Relaxed structures from a DFT study of Hf on Zn's site in MgZn7Se8 (F-43m)

They can include metastable forms and reference structures, such as a clean host or a free molecule. Learned potentials proposed many of the starting structures, and made any amorphous part.

A periodic cell (HfMg4Se32Zn27, charge -1, net moment 1 μB), relaxed in HSE06:
64
Lattice="0 11.4043 0 -11.4043 0 0 0 0 11.4043" pbc="T T T"
Zn -2.831 2.807 0.005
Mg -5.717 5.687 0.015
Zn -2.874 8.532 0.01
Zn -8.596 8.579 0
Zn -5.717 11.374 0.002
Se -9.984 1.417 1.444
Se -4.272 1.388 1.398
Se -7.19 4.221 1.428
Se -1.436 4.249 1.403
Se -10.029 7.144 1.387
Se -7.154 9.966 1.403
Se -4.257 7.146 1.487
Se -1.482 9.929 1.461
Zn -5.74 2.789 2.842
Zn -0.06 2.795 2.837
Zn -8.634 5.681 2.822
Zn -2.785 5.704 2.836
Zn -5.703 8.613 2.84
Zn -8.606 11.339 2.837
Zn -0.031 8.532 2.862
Zn -2.88 11.381 2.861
Se -7.17 1.323 4.17
Se -10.079 4.242 4.165
Se -4.149 4.166 4.183
Se -7.241 7.244 4.181
Se -1.436 1.361 4.288
Se -1.463 7.154 4.285
Se -4.254 9.942 4.284
Se -10.043 9.966 4.289
Zn -7.745 3.662 4.822
Hf -5.938 5.46 5.611
Mg -5.736 0.005 5.721
Zn -2.795 2.789 5.74
Mg -11.402 5.669 5.72
Zn -2.868 8.54 5.736
Zn -8.612 8.604 5.739
Zn -11.358 0.044 5.799
Se -9.89 1.516 7.02
Se -4.312 7.095 7.131
Se -1.435 9.97 7.135
Se -4.266 1.452 7.185
Se -1.456 4.224 7.185
Se -9.951 7.137 7.185
Se -7.181 9.948 7.184
Se -7.174 4.229 7.484
Zn -8.656 0.055 8.486
Zn -11.35 2.748 8.488
Zn -2.864 5.69 8.549
Zn -5.715 8.543 8.551
Zn -0.026 8.54 8.559
Zn -2.863 11.378 8.561
Zn -5.659 2.794 8.714
Zn -8.608 5.744 8.712
Se -1.458 1.434 9.928
Se -9.971 9.949 9.925
Se -7.164 1.36 10.005
Se -10.043 4.239 10.004
Se -4.202 4.246 10.012
Se -1.451 7.12 9.979
Se -7.158 7.202 10.011
Se -4.286 9.957 9.982
Zn -8.581 2.822 11.395
Zn -0.035 5.685 11.398
Mg -0.031 11.374 11.391

A periodic cell (HfMg4Se32Zn27, net moment 2 μB), relaxed in HSE06:
64
Lattice="0 11.4043 0 -11.4043 0 0 0 0 11.4043" pbc="T T T"
Zn -8.56 2.846 0.003
Zn -2.857 8.55 0.002
Se -4.278 1.401 1.401
Se -9.954 1.451 1.449
Se -7.161 4.243 1.446
Se -1.42 4.254 1.403
Se -10.004 7.127 1.401
Se -1.457 9.947 1.445
Se -7.152 9.986 1.403
Se -4.251 7.154 1.451
Zn -5.707 2.813 2.81
Zn -0.006 2.84 2.845
Zn -8.592 5.696 2.808
Zn -2.822 5.695 2.812
Zn -0.014 8.546 2.841
Zn -5.71 8.584 2.81
Zn -8.565 11.399 2.846
Zn -2.859 11.39 2.839
Se -7.165 1.449 4.235
Se -9.956 4.239 4.234
Se -4.208 4.197 4.194
Se -7.211 7.2 4.191
Se -1.461 7.152 4.239
Se -4.253 9.944 4.238
Se -1.419 1.403 4.258
Se -10.003 9.987 4.259
Mg -5.705 0.001 5.693
Zn -8.606 2.797 5.687
Zn -2.821 2.815 5.694
Mg -11.403 5.699 5.693
Hf -5.72 5.689 5.702
Zn -8.591 8.585 5.694
Zn -2.823 8.582 5.695
Zn -0.013 11.394 5.691
Se -10.006 1.4 7.131
Se -1.457 4.244 7.147
Se -7.16 9.947 7.147
Se -1.419 9.988 7.134
Se -4.249 1.453 7.153
Se -7.231 4.176 7.21
Se -9.953 7.157 7.153
Se -4.207 7.198 7.191
Zn -0.016 2.843 8.545
Zn -8.563 11.388 8.544
Zn -5.707 2.803 8.589
Zn -8.604 5.7 8.591
Zn -2.823 5.698 8.575
Zn -0.006 8.546 8.55
Zn -5.706 8.582 8.577
Zn -2.861 11.401 8.552
Se -1.463 1.451 9.941
Se -4.251 4.241 9.939
Se -7.164 7.154 9.941
Se -9.955 9.941 9.941
Se -7.151 1.402 9.988
Se -10.004 4.255 9.989
Se -1.418 7.13 9.989
Se -4.276 9.989 9.99
Zn -2.864 2.839 11.393
Mg -5.705 5.699 11.396
Zn -0.013 5.691 11.399
Zn -8.566 8.541 11.393
Zn -5.717 11.395 11.399
Mg -0.002 11.403 11.393

A periodic cell (HfMg4Se32Zn27, charge +2), relaxed in DD-RSH-CAM with forces of up to 0.12 eV/Å left:
64
Lattice="0 11.4043 0 -11.4043 0 0 0 0 11.4043" pbc="T T T"
Zn -2.84 8.568 0.001
Se -4.259 1.428 1.413
Se -9.948 1.458 1.443
Se -7.143 4.263 1.426
Se -1.411 4.278 1.41
Se -9.978 7.146 1.413
Se -4.25 7.158 1.436
Se -7.13 9.994 1.411
Se -1.442 9.964 1.441
Zn -8.558 0.005 2.835
Zn -2.839 0 2.836
Zn -11.402 2.847 2.835
Zn -5.767 2.779 2.766
Zn -8.629 5.635 2.765
Zn -2.773 5.767 2.771
Zn -5.645 8.63 2.775
Zn 0 8.568 2.837
Se -7.148 1.444 4.246
Se -4.234 4.237 4.232
Se -9.963 4.256 4.247
Se -7.172 7.171 4.233
Se -1.436 7.159 4.246
Se -4.249 9.969 4.246
Se -1.417 1.427 4.259
Se -9.978 9.991 4.259
Zn -8.616 2.789 5.634
Zn -2.77 8.637 5.638
Zn -11.395 0.012 5.694
Mg -5.693 0.011 5.691
Mg -11.395 5.714 5.691
Hf -5.681 5.723 5.679
Zn -2.769 2.78 5.765
Zn -8.629 8.638 5.769
Se -9.973 1.432 7.129
Se -4.247 1.444 7.147
Se -7.136 4.269 7.136
Se -1.428 4.264 7.14
Se -9.964 7.158 7.149
Se -7.142 9.978 7.141
Se -1.41 9.996 7.128
Se -4.232 7.174 7.168
Zn -8.556 0.007 8.556
Zn -2.835 0.007 8.557
Zn -5.634 2.787 8.618
Zn -11.398 2.851 8.554
Zn -2.768 5.64 8.624
Zn -8.616 5.771 8.617
Zn -11.401 8.57 8.558
Zn -5.766 8.638 8.626
Se -1.443 1.46 9.946
Se -9.947 9.962 9.947
Se -7.13 1.43 9.974
Se -9.974 4.276 9.973
Se -4.247 4.258 9.961
Se -1.416 7.146 9.978
Se -7.147 7.159 9.961
Se -4.259 9.992 9.977
Mg -11.396 0.01 11.395
Zn -5.694 0.008 11.396
Zn -8.557 2.848 11.397
Zn -2.835 2.849 11.399
Zn -11.396 5.712 11.394
Mg -5.693 5.713 11.394
Zn -8.557 8.57 11.399

A periodic cell (HfMg4Se32Zn27, charge +1, net moment 1 μB), relaxed in DD-RSH-CAM:
64
Lattice="0 11.4043 0 -11.4043 0 0 0 0 11.4043" pbc="T T T"
Zn -2.845 8.559 -0.001
Se -4.263 1.418 1.403
Se -9.954 1.46 1.441
Se -7.142 4.263 1.436
Se -1.42 4.277 1.415
Se -9.98 7.137 1.414
Se -4.251 7.154 1.442
Se -7.139 9.996 1.4
Se -1.439 9.96 1.435
Zn -8.564 0.002 2.833
Zn -2.839 -0.001 2.832
Zn -5.733 2.794 2.789
Zn -11.4 2.855 2.841
Zn -8.595 5.671 2.8
Zn -2.815 5.729 2.807
Zn -5.672 8.619 2.785
Zn -0.006 8.556 2.838
Se -7.154 1.437 4.239
Se -4.23 4.189 4.221
Se -9.953 4.257 4.248
Se -7.178 7.218 4.208
Se -1.449 7.152 4.245
Se -4.245 9.97 4.24
Se -1.409 1.419 4.255
Se -9.992 9.993 4.255
Zn -11.402 0.004 5.691
Mg -5.695 0.007 5.691
Zn -8.604 2.791 5.664
Zn -2.796 2.796 5.725
Mg -11.398 5.711 5.688
Hf -5.699 5.716 5.691
Zn -8.603 8.616 5.722
Zn -2.792 8.617 5.666
Se -9.99 1.418 7.132
Se -4.245 1.44 7.149
Se -1.442 4.264 7.135
Se -9.951 7.153 7.14
Se -7.15 9.973 7.143
Se -1.406 9.996 7.132
Se -7.173 4.195 7.167
Se -4.215 7.219 7.174
Zn -0.004 2.855 8.546
Zn -11.398 8.555 8.547
Zn -8.561 -0.001 8.555
Zn -2.838 0.003 8.557
Zn -5.67 2.792 8.601
Zn -8.594 5.731 8.588
Zn -2.805 5.671 8.589
Zn -5.73 8.615 8.598
Se -1.445 1.459 9.948
Se -4.253 4.257 9.95
Se -7.147 7.152 9.947
Se -9.953 9.951 9.948
Se -7.14 1.42 9.985
Se -9.982 4.275 9.976
Se -1.419 7.138 9.974
Se -4.262 9.994 9.986
Mg -11.396 0.009 11.391
Zn -5.7 0.005 11.397
Zn -8.554 2.856 11.403
Zn -2.845 2.853 11.396
Mg -5.695 5.711 11.394
Zn 0 5.708 11.399
Zn -8.554 8.554 11.393

A periodic cell (HfMg4Se32Zn27), relaxed in DD-RSH-CAM:
64
Lattice="0 11.4043 0 -11.4043 0 0 0 0 11.4043" pbc="T T T"
Zn -8.517 8.668 0.06
Zn -5.813 11.364 0.064
Se -4.188 7.144 1.326
Se -9.931 1.45 1.422
Se -4.294 1.442 1.373
Se -1.387 4.247 1.37
Se -7.175 4.275 1.445
Se -9.994 7.162 1.382
Se -1.423 9.995 1.421
Se -7.024 9.87 1.523
Zn -2.792 5.721 2.744
Zn -8.493 11.34 2.742
Zn -2.825 0.061 2.786
Zn -11.388 2.83 2.814
Zn -5.771 2.781 2.785
Zn -8.676 5.665 2.797
Zn -11.391 8.579 2.834
Zn -4.831 7.833 3.578
Se -7.201 1.451 4.23
Se -4.2 4.166 4.189
Se -1.434 7.163 4.214
Se -9.997 10.036 4.245
Se -4.221 10.118 4.223
Se -1.407 1.445 4.252
Se -10.005 4.237 4.252
Se -7.381 7.176 4.255
Hf -5.469 6.001 5.478
Zn -2.929 8.557 5.604
Mg -5.741 0.022 5.676
Zn -2.811 2.771 5.745
Zn -8.575 2.857 5.678
Mg -0.011 5.728 5.684
Zn -0.028 11.403 5.695
Zn -8.69 8.63 5.755
Se -7.081 4.346 7.028
Se -9.995 1.441 7.107
Se -4.291 1.454 7.149
Se -1.465 4.273 7.139
Se -7.176 9.976 7.141
Se -1.457 9.962 7.091
Se -10.005 7.157 7.175
Se -4.218 7.222 7.337
Zn -8.575 0.034 8.55
Zn -5.733 2.87 8.531
Zn -0.003 2.862 8.537
Zn -8.551 5.722 8.52
Zn -0.022 8.596 8.549
Zn -2.862 11.399 8.517
Zn -2.79 5.642 8.67
Zn -5.8 8.664 8.677
Se -1.467 1.463 9.911
Se -9.968 4.291 9.938
Se -9.954 9.975 9.94
Se -7.135 1.444 9.962
Se -4.303 4.253 9.962
Se -7.211 7.171 9.966
Se -1.404 7.158 9.981
Se -4.289 10.049 9.994
Mg -11.395 0.041 11.363
Zn -8.56 2.863 11.378
Zn -2.867 2.851 11.372
Zn -11.383 5.716 11.377
Mg -5.741 5.739 11.401
Zn -2.831 8.619 11.372

A periodic cell (HfMg4Se32Zn27, charge -1, net moment 1 μB), relaxed in DD-RSH-CAM with forces of up to 0.10 eV/Å left:
64
Lattice="0 11.4043 0 -11.4043 0 0 0 0 11.4043" pbc="T T T"
Zn -2.832 2.805 0.001
Mg -5.719 5.686 0.018
Zn -2.875 8.531 0.011
Zn -5.716 11.375 0.003
Se -9.991 1.411 1.437
Se -4.278 1.396 1.404
Se -7.186 4.225 1.423
Se -1.436 4.246 1.401
Se -10.022 7.139 1.393
Se -7.156 9.964 1.402
Se -4.265 7.139 1.484
Se -1.476 9.936 1.453
Zn -0.063 2.789 2.837
Zn -8.624 5.673 2.839
Zn -2.778 5.708 2.837
Zn -5.699 8.619 2.841
Zn -8.613 11.336 2.837
Zn -5.747 2.799 2.859
Zn -0.032 8.531 2.86
Zn -2.882 11.381 2.859
Se -7.166 1.302 4.183
Se -10.1 4.246 4.178
Se -4.142 4.173 4.187
Se -7.235 7.25 4.186
Se -1.438 1.356 4.289
Se -1.456 7.152 4.295
Se -4.257 9.949 4.294
Se -10.047 9.963 4.29
Zn -7.781 3.627 4.849
Hf -5.939 5.458 5.606
Mg -5.734 -0.001 5.726
Zn -2.792 2.792 5.741
Mg -0.003 5.671 5.725
Zn -2.865 8.543 5.738
Zn -8.609 8.607 5.74
Zn -11.347 0.055 5.798
Se -9.863 1.543 6.992
Se -4.318 7.089 7.122
Se -1.428 9.977 7.134
Se -4.272 1.448 7.177
Se -1.449 4.231 7.184
Se -9.956 7.131 7.176
Se -7.174 9.955 7.183
Se -7.184 4.218 7.469
Zn -8.655 0.067 8.476
Zn -11.339 2.748 8.478
Zn -2.866 5.69 8.549
Zn -5.715 8.542 8.551
Zn -0.024 8.541 8.557
Zn -2.863 11.381 8.559
Zn -5.661 2.792 8.71
Zn -8.61 5.742 8.708
Se -1.446 1.43 9.928
Se -9.976 9.962 9.925
Se -7.166 1.358 10.004
Se -10.045 4.237 10.003
Se -4.212 4.254 10.017
Se -1.451 7.121 9.978
Se -7.15 7.193 10.016
Se -4.285 9.957 9.981
Zn -8.58 2.822 11.393
Zn -0.034 5.686 11.399
Zn -8.599 8.578 11.4
Mg -0.031 11.374 11.389

A periodic cell (HfMg4Se32Zn27, charge +1, net moment 1 μB), relaxed in DD-RSH-CAM with forces of up to 0.19 eV/Å left:
64
Lattice="0 11.4043 0 -11.4043 0 0 0 0 11.4043" pbc="T T T"
Zn -8.559 2.848 0
Zn -2.837 8.569 -0.001
Se -4.254 1.417 1.405
Se -9.953 1.453 1.448
Se -7.145 4.261 1.43
Se -1.4 4.271 1.401
Se -9.989 7.152 1.407
Se -4.245 7.161 1.432
Se -7.136 10.005 1.401
Se -1.439 9.967 1.443
Zn -8.55 0.01 2.842
Zn -5.727 2.801 2.783
Zn -11.396 2.857 2.842
Zn -8.605 5.678 2.783
Zn -2.786 5.737 2.78
Zn -5.669 8.621 2.78
Zn -0.005 8.563 2.844
Zn -2.843 11.403 2.844
Se -7.143 1.454 4.248
Se -4.205 4.223 4.173
Se -9.951 4.263 4.249
Se -7.182 7.202 4.175
Se -1.446 7.156 4.25
Se -4.25 9.962 4.25
Se -1.415 1.428 4.258
Se -9.978 9.991 4.257
Zn -11.398 0.007 5.687
Mg -5.694 0.009 5.692
Zn -8.593 2.812 5.665
Zn -2.798 2.81 5.729
Mg -11.396 5.714 5.69
Hf -5.694 5.711 5.683
Zn -8.596 8.608 5.73
Zn -2.805 8.602 5.67
Se -9.978 1.428 7.128
Se -4.249 1.453 7.142
Se -1.439 4.267 7.136
Se -9.952 7.156 7.141
Se -7.14 9.967 7.137
Se -1.412 9.993 7.123
Se -7.175 4.229 7.21
Se -4.217 7.192 7.22
Zn -8.553 -0.001 8.548
Zn -2.839 0.009 8.545
Zn -0.002 2.855 8.546
Zn -11.397 8.566 8.545
Zn -5.666 2.801 8.609
Zn -8.604 5.741 8.608
Zn -2.788 5.676 8.608
Zn -5.73 8.62 8.61
Se -1.442 1.453 9.943
Se -9.954 9.963 9.944
Se -7.14 1.419 9.982
Se -9.986 4.268 9.981
Se -4.243 4.256 9.96
Se -7.149 7.163 9.961
Se -1.405 7.152 9.982
Se -4.253 10.002 9.983
Mg -11.397 0.009 11.396
Zn -5.692 0.009 11.394
Zn -2.834 2.848 11.396
Zn -11.397 5.715 11.394
Mg -5.695 5.712 11.394
Zn -8.558 8.571 11.397

A periodic cell (HfMg4Se32Zn27, charge -2), relaxed in DD-RSH-CAM:
64
Lattice="0 11.4043 0 -11.4043 0 0 0 0 11.4043" pbc="T T T"
Mg -5.716 5.681 0.019
Zn -2.877 8.526 0.021
Zn -5.72 11.363 0.031
Se -9.986 1.411 1.429
Se -4.295 1.408 1.418
Se -7.187 4.224 1.42
Se -1.44 4.233 1.381
Se -10.035 7.151 1.384
Se -7.171 9.951 1.405
Se -4.266 7.135 1.487
Se -1.478 9.943 1.454
Zn -0.061 2.798 2.825
Zn -8.581 5.738 2.824
Zn -2.788 5.689 2.838
Zn -8.607 11.335 2.837
Zn -5.736 2.849 2.908
Zn -0.041 8.531 2.867
Zn -5.733 8.582 2.864
Zn -2.887 11.389 2.86
Se -10.108 4.294 4.131
Se -7.175 1.306 4.177
Se -4.147 4.214 4.221
Se -7.164 7.168 4.24
Se -1.418 1.347 4.285
Se -1.474 7.16 4.295
Se -10.03 9.943 4.292
Se -4.267 9.954 4.287
Zn -7.805 3.656 4.848
Mg -5.741 0.009 5.721
Zn -2.789 2.815 5.706
Mg -0.01 5.677 5.716
Zn -8.555 8.554 5.707
Zn -2.887 8.552 5.748
Zn -11.335 0.039 5.794
Hf -5.963 5.376 5.752
Se -9.867 1.542 6.993
Se -4.327 7.083 7.107
Se -1.424 9.978 7.136
Se -4.261 1.454 7.159
Se -1.443 4.225 7.178
Se -9.957 7.138 7.17
Se -7.179 9.951 7.171
Se -7.286 4.115 7.502
Zn -8.637 0.071 8.467
Zn -11.337 2.759 8.483
Zn -2.862 5.72 8.506
Zn -5.705 8.543 8.527
Zn -2.873 11.378 8.546
Zn -0.021 8.538 8.553
Zn -5.641 2.808 8.696
Zn -8.592 5.76 8.69
Se -1.451 1.426 9.923
Se -9.975 9.975 9.914
Se -7.143 1.35 10.003
Se -10.037 4.247 10.008
Se -4.196 4.271 10.006
Se -1.449 7.124 9.983
Se -7.141 7.203 10.018
Se -4.286 9.962 9.995
Zn -8.564 2.824 11.386
Zn -2.846 2.804 11.399
Zn -0.041 5.689 11.4
Zn -8.604 8.581 11.39
Mg -0.032 11.378 11.387

A periodic cell (HfMg4Se32Zn27, charge -2, net moment 2 μB), relaxed in DD-RSH-CAM with forces of up to 0.12 eV/Å left:
64
Lattice="0 11.4043 0 -11.4043 0 0 0 0 11.4043" pbc="T T T"
Zn -2.844 2.793 0.014
Mg -5.714 5.692 0.012
Zn -0.034 5.692 0.024
Zn -5.705 11.387 0.035
Se -9.981 1.419 1.416
Se -4.292 1.425 1.439
Se -7.186 4.233 1.418
Se -1.445 4.24 1.4
Se -10.007 7.14 1.411
Se -1.474 9.944 1.448
Se -7.16 9.953 1.392
Se -4.252 7.148 1.451
Zn -0.058 2.792 2.822
Zn -2.829 5.677 2.836
Zn -5.728 8.568 2.838
Zn -8.61 11.33 2.818
Zn -5.741 2.908 2.939
Zn -8.552 5.703 2.879
Zn -0.033 8.53 2.858
Zn -2.888 11.39 2.857
Se -10.1 4.266 4.147
Se -7.148 1.286 4.158
Se -7.117 7.159 4.247
Se -1.44 1.374 4.283
Se -4.224 4.305 4.265
Se -1.464 7.14 4.273
Se -4.26 9.933 4.269
Se -10.034 9.96 4.283
Zn -7.793 3.604 4.849
Zn -2.838 2.874 5.665
Mg -11.402 5.68 5.713
Zn -2.873 8.525 5.718
Zn -8.525 8.557 5.658
Mg -5.721 11.395 5.714
Zn -11.36 0.044 5.78
Hf -6.064 5.346 5.959
Se -9.892 1.516 7.009
Se -4.236 1.446 7.136
Se -4.303 7.1 7.127
Se -9.952 7.165 7.136
Se -1.432 9.969 7.116
Se -1.443 4.231 7.165
Se -7.175 9.956 7.164
Se -7.412 3.988 7.58
Zn -8.629 0.068 8.476
Zn -11.34 2.771 8.484
Zn -2.852 5.694 8.526
Zn -0.018 8.546 8.528
Zn -5.701 8.554 8.526
Zn -2.853 11.385 8.534
Zn -5.601 2.796 8.662
Zn -8.608 5.793 8.666
Se -1.449 1.433 9.927
Se -9.975 9.963 9.916
Se -7.127 1.356 10.001
Se -10.048 4.271 10.007
Se -4.194 4.262 10.012
Se -1.43 7.122 9.974
Se -7.14 7.207 10.005
Se -4.283 9.981 9.983
Zn -8.565 2.83 11.363
Zn -2.866 8.538 11.392
Zn -8.606 8.571 11.396
Mg -0.03 11.376 11.381

A periodic cell (HfMg4Se32Zn27, net moment 2 μB), relaxed in DD-RSH-CAM:
64
Lattice="0 11.4043 0 -11.4043 0 0 0 0 11.4043" pbc="T T T"
Zn -8.559 2.846 0.003
Zn -2.857 8.55 0.003
Se -9.961 1.444 1.443
Se -4.278 1.401 1.401
Se -7.153 4.251 1.439
Se -1.422 4.253 1.404
Se -10.004 7.127 1.401
Se -4.258 7.147 1.446
Se -7.153 9.984 1.404
Se -1.45 9.954 1.438
Zn -5.708 2.814 2.81
Zn -0.005 2.841 2.845
Zn -8.591 5.695 2.808
Zn -2.823 5.695 2.813
Zn -0.014 8.546 2.841
Zn -5.71 8.583 2.811
Zn -8.564 11.4 2.846
Zn -2.86 11.39 2.839
Se -7.158 1.443 4.242
Se -9.961 4.246 4.242
Se -4.209 4.198 4.196
Se -1.455 7.145 4.246
Se -7.21 7.198 4.193
Se -4.26 9.949 4.245
Se -1.42 1.403 4.258
Se -10.003 9.987 4.258
Mg -5.704 0.001 5.693
Zn -8.605 2.798 5.688
Zn -2.821 2.816 5.695
Mg -11.402 5.7 5.692
Hf -5.72 5.689 5.702
Zn -8.59 8.585 5.695
Zn -2.824 8.581 5.694
Zn -0.013 11.393 5.692
Se -10.006 1.399 7.132
Se -4.257 1.447 7.146
Se -1.45 4.252 7.14
Se -9.959 7.15 7.146
Se -7.153 9.954 7.14
Se -1.42 9.987 7.135
Se -7.23 4.177 7.209
Se -4.209 7.196 7.19
Zn -0.016 2.843 8.544
Zn -0.005 8.545 8.55
Zn -8.562 11.388 8.543
Zn -5.708 2.804 8.588
Zn -8.603 5.699 8.59
Zn -2.824 5.697 8.574
Zn -5.707 8.581 8.576
Zn -2.862 11.402 8.551
Se -1.457 1.444 9.947
Se -4.259 4.248 9.945
Se -7.157 7.146 9.946
Se -9.961 9.947 9.947
Se -7.152 1.402 9.988
Se -10.004 4.255 9.989
Se -1.419 7.13 9.989
Se -4.276 9.989 9.99
Mg -0.001 -0.001 11.392
Zn -2.865 2.839 11.392
Mg -5.704 5.7 11.395
Zn -0.013 5.689 11.399
Zn -8.566 8.54 11.392
Zn -5.719 11.395 11.399
